Calculated properties

Hf3Si in I-4
functional: r²SCAN+D3(BJ)-ATM
formation energy from the elements: -0.6 eV atom⁻¹

Cd3Zn4S7 in Cm, neutral S vacancy (site 4 of 7), 28-atom cell, from the pure elements
functional: r2SCAN meta-GGA
formation enthalpy: 2.8 eV

MnCa2O4 in Pbam
functional: DFT (PBEsol)
isotropic shear modulus μ (Hill approximation): 74.76 GPa
VRH-averaged elastic modulus E: 189.2 GPa
largest local spin magnetic moment μ_spin: 2.571 Bohr magnetons
Poisson's ratio (Voigt–Reuss–Hill average): 0.265
speed of sound (longitudinal, polycrystalline): 7.548 km/s
transverse acoustic velocity vT in polycrystalline form: 4.267 km/s
experiment: MnCa2O4 (K2NiF4 type): ordered moment 2 μB (for Mn, neutron diffraction)

In4Al3P4As3 in P1, neutral P-on-Al antisite (next to 4 P), 28-atom cell, from the pure elements
functional: DFT (PBEsol)
formation enthalpy: 2.7 eV

ordered Mg0.25Hg0.25Zn0.5Te0.75Se0.25 in P1
functional: HSE06 hybrid DFT
formation energy from the elements: -0.7 eV atom⁻¹

ordered GaSe0.5S0.5 in Pm
functional: r²SCAN+D3(BJ)
average layer spacing d_avg: 7.921 angstrom

Sr4YTe5 in I4/m, neutral Te vacancy (next to 4 Sr and 2 Y), 30-atom cell, from the pure elements
functional: WC
remark: doubtful: it includes the strain energy of another functional's geometry
formation enthalpy: 4.0 eV

Ni3Co2Fe3 (110) surface in P4mm, 8.6 Å film
functional: HSE06 hybrid DFT
DOS within ~0.2 eV of EF: 0.220 states/eV per atom
spin polarization ratio near the Fermi energy: -23.49 %
largest local spin magnetic moment μ_spin: 3.295 Bohr magnetons